α-cristobalite SiO2(101) surface with 4.9 single silanol groups per nm², adsorbed product of the step O-Hf(NEtMe)3* + H → O-Hf(NEtMe)2* + HNEtMe (earlier: Hf(NEtMe)4 binds at O-H and loses NEtMe as HNEtMe), θ = 0.61 nm⁻² / r²SCAN on r²SCAN+rVV10 geometries (remark: the product may have lower forms) / shift of the vacuum level by the adsorbate (relative to the adsorbate-free surface) -0.39 eV